Simulation summary

We ran rev-vdW-DF2 on an ultrathin sheet of ordered W₀.₅Mo₀.₅S₁.₅Se₀.₅ (No. 10) (layer count 1) (remark: doubtful) and found that its ionization energy is 5.66 eV.
When the (11-20) surface of Ga3AlP2Sb2 (R3m) (8.2 Å film) is calculated with r2SCAN, the ionization energy is 5.17 eV.
When a sheet of GeSb2Te4 (Pbam) (1 layer) is calculated with r2SCAN, the ionization energy is 4.30 eV.
We ran sX-LDA on a (112̄0)-oriented surface of Ba₂AuO₂I (No. 166) (thickness t = 8.7 Å) and found that its ionization energy is 4.97 eV.
When the (11-20) surface of YScAl2N4 (R3m) (7.8 Å film) is calculated with r2SCAN, the ionization energy is 3.63 eV.
When a (0001)-oriented surface of Pd₂TeSe₆ (No. 162) (thickness t = 4.8 Å) is calculated with HISS, the ionization energy is 5.85 eV.
We ran WC on a (100)-oriented surface of BaZnOS (No. 29) (thickness t = 12.5 Å) and found that its ionization energy is 3.83 eV.
When a (112̄0)-oriented surface of SrRuNiO₆ (No. 149) (thickness t = 5.0 Å) is calculated with HSE06, the ionization energy is 7.37 eV.
We ran rMS-RPBEl on a (001)-oriented surface of Ca₂MgO₃ (No. 71) (thickness t = 9.8 Å) and found that its ionization energy is 3.11 eV.
When a (100)-oriented surface of ordered Mg₀.₄Cd₀.₂Zn₀.₄Se (No. 119) (thickness t = 4.1 Å) is calculated with r2SCAN, the ionization energy is 6.02 eV.
When a (001)-oriented surface of ordered Cs₀.₂Rb₀.₈I (No. 71) (thickness t = 13.0 Å) is calculated with PBEsol, the ionization energy is 5.18 eV.
When a neutral vacant Se site (Va_Se) (next to 3 Ga) in a sheet of ordered In₀.₂₅Ga₀.₇₅Se₀.₇₅S₀.₂₅ (calculated in a cell of 48 atoms) is calculated with r2SCAN+D3(BJ) (remark: doubtful), the ionization energy is 5.74 eV.
We ran r2SCAN on a (100)-oriented surface of ordered Cd₀.₂Hg₀.₄Zn₀.₄Se (No. 119) (thickness t = 6.3 Å) and found that its ionization energy is 5.60 eV.
When a (010)-oriented surface of BeGeN₂ (No. 33) (thickness t = 11.8 Å) is calculated with PBEsol, the ionization energy is 6.10 eV.
We ran r2SCAN+D3(BJ)-ATM on a (100)-oriented surface of ordered Cd₀.₄Zn₀.₆Se (No. 119) (thickness t = 8.2 Å) and found that its ionization energy is 5.91 eV.
We ran PBEsol on the (100) surface of Cs2MgCl4 (I4/mmm) (12.6 Å film) and found that its ionization energy is 5.75 eV.
We ran LDA on a (010)-oriented surface of BaO₃ (No. 41) (thickness t = 14.3 Å) and found that its ionization energy is 4.43 eV.
When a (001)-oriented surface of BaCaPb (No. 129) (thickness t = 8.4 Å) is calculated with r2SCAN, the ionization energy is 2.13 eV.
We ran HSE06 on the (100) surface of LiAgMoO4 (I-4) (10.1 Å film) and found that its ionization energy is 8.06 eV.
When a (010)-oriented surface of ZnWO₄ (No. 14) (thickness t = 11.7 Å) is calculated with HSE06, the ionization energy is 8.44 eV.
When the (010) surface of PbCd2SeTe2 (Cm) (11.3 Å film) is calculated with MGGAC, the ionization energy is 5.39 eV.
We ran HSE12s on a (010)-oriented surface of Fr₂Zn₂Te₃ (No. 12) (thickness t = 11.2 Å) (remark: doubtful: the cell's symmetry or starting geometry may have kept it from a lower structure) and found that its ionization energy is 4.46 eV.
We ran LDA on the (11-20) surface of GaAlBi2 (R3m) (9.0 Å film) and found that its ionization energy is 4.29 eV.
We ran optB86b-vdW on an ultrathin sheet of InSbS (No. 12) (layer count 1) and found that its ionization energy is 5.50 eV.
When a (112̄0)-oriented surface of ordered Cd₀.₇₅Zn₀.₂₅S₀.₇₅Te₀.₂₅ (No. 160) (thickness t = 8.3 Å) is calculated with r2SCAN, the ionization energy is 6.29 eV.
When a sheet of BiSb2GaTe6 (Cm) (2 layers) is calculated with BEEF-vdW, the ionization energy is 5.02 eV.
When a (100)-oriented surface of LaSe₂ (No. 71) (thickness t = 4.3 Å) is calculated with LDA, the ionization energy is 5.17 eV.
We ran PBEsol on a (100)-oriented surface of BaMoO₄ (No. 11) (thickness t = 13.8 Å) and found that its ionization energy is 6.18 eV.
We ran HISS+SOC on a (110)-oriented surface of InGa₂Sb₃ (No. 36) (thickness t = 13.0 Å) and found that its ionization energy is 4.91 eV.
We ran HSE06 on a sheet of Ta2W2MoS10 and found that its ionization energy is 6.14 eV.
When the (010) surface of FrHPo (Amm2) (6.2 Å film) is calculated with HISS, the ionization energy is 2.39 eV.
We ran PBEsol on a (112̄0)-oriented surface of MgCu₂Se₂ (No. 166) (thickness t = 7.8 Å) and found that its ionization energy is 4.82 eV.